Relaxed structures from a DFT study of HfCp2Cl2 adsorbed on bare TiN(100)

They can include metastable forms and reference structures, such as a clean host or a free molecule. Learned potentials proposed many of the starting structures, and made any amorphous part.

A slab (C10Cl2H10HfN52Ti52), relaxed in r2SCAN+rVV10 with the first 52 atoms held:
127
Lattice="10.77 0 0 0 10.77 0 0 0 27" pbc="T T F"
N 0 0 5
Ti 2.071 0.414 5
N 4.142 0.828 5
Ti 6.213 1.243 5
N 8.285 1.657 5
Ti 10.356 2.071 5
N 1.657 2.485 5
Ti 3.728 2.9 5
N 5.799 3.314 5
Ti 7.87 3.728 5
N 9.941 4.142 5
Ti 1.243 4.557 5
N 3.314 4.971 5
Ti 5.385 5.385 5
N 7.456 5.799 5
Ti 9.527 6.213 5
N 0.828 6.628 5
Ti 2.9 7.042 5
N 4.971 7.456 5
Ti 7.042 7.87 5
N 9.113 8.285 5
Ti 0.414 8.699 5
N 2.485 9.113 5
Ti 4.557 9.527 5
N 6.628 9.941 5
Ti 8.699 10.356 5
Ti 0 0 7.112
N 2.071 0.414 7.112
Ti 4.142 0.828 7.112
N 6.213 1.243 7.112
Ti 8.285 1.657 7.112
N 10.356 2.071 7.112
Ti 1.657 2.485 7.112
N 3.728 2.9 7.112
Ti 5.799 3.314 7.112
N 7.87 3.728 7.112
Ti 9.941 4.142 7.112
N 1.243 4.557 7.112
Ti 3.314 4.971 7.112
N 5.385 5.385 7.112
Ti 7.456 5.799 7.112
N 9.527 6.213 7.112
Ti 0.828 6.628 7.112
N 2.9 7.042 7.112
Ti 4.971 7.456 7.112
N 7.042 7.87 7.112
Ti 9.113 8.285 7.112
N 0.414 8.699 7.112
Ti 2.485 9.113 7.112
N 4.557 9.527 7.112
Ti 6.628 9.941 7.112
N 8.699 10.356 7.112
Ti 2.058 0.412 9.225
N 4.14 0.828 9.239
Ti 6.217 1.243 9.218
N 8.287 1.654 9.235
Ti 10.358 2.055 9.223
N 1.656 2.484 9.239
Ti 3.729 2.9 9.222
N 5.8 3.314 9.238
Ti 7.87 3.731 9.22
N 9.941 4.142 9.239
Ti 1.242 4.555 9.22
N 3.312 4.972 9.238
Ti 5.383 5.386 9.222
N 7.456 5.801 9.24
Ti 9.524 6.23 9.223
N 0.826 6.631 9.241
Ti 2.895 7.042 9.22
N 4.972 7.458 9.239
Ti 7.054 7.873 9.226
Ti 0.399 8.71 9.234
N 2.481 9.113 9.241
Ti 4.556 9.527 9.219
N 6.631 9.942 9.235
Ti 8.715 10.344 9.239
N 9.113 8.286 9.253
N 0 10.768 9.253
Ti 4.143 0.828 11.227
Ti 8.284 1.658 11.221
Ti 1.655 2.486 11.231
Ti 5.8 3.313 11.23
Ti 9.941 4.143 11.224
Ti 3.312 4.972 11.229
Ti 7.456 5.799 11.231
Ti 0.827 6.629 11.231
Ti 4.969 7.458 11.227
Ti 2.484 9.113 11.231
Ti 6.626 9.944 11.221
Ti 0.001 0.002 11.313
N 9.528 6.199 11.349
Ti 9.11 8.284 11.312
N 2.086 0.419 11.35
N 6.213 1.245 11.377
N 10.352 2.083 11.359
N 3.729 2.9 11.382
N 7.869 3.729 11.383
N 1.242 4.556 11.382
N 5.383 5.385 11.382
N 2.899 7.041 11.384
N 7.027 7.869 11.361
N 0.426 8.691 11.357
N 4.556 9.529 11.384
N 8.688 10.363 11.375
H 8.368 1.44 13.909
H 6.88 9.96 13.88
Cl 0.287 0.134 13.971
Cl 9.107 7.964 13.97
C 7.272 10.466 14.749
C 8.046 0.865 14.764
H 1.393 8.121 15.457
Hf 9.55 9.787 15.586
C 8.42 1.139 16.106
C 7.15 9.99 16.082
C 0.775 8.5 16.256
H 9.01 1.979 16.44
H 6.602 9.114 16.393
H 10.07 6.858 16.569
H 1.635 10.522 16.638
C 10.436 7.835 16.841
C 7.837 0.134 16.924
C 0.898 9.772 16.875
C 9.864 8.7 17.797
C 10.627 9.897 17.82
H 7.899 0.078 17.999
H 8.993 8.49 18.399
H 10.44 10.758 18.444
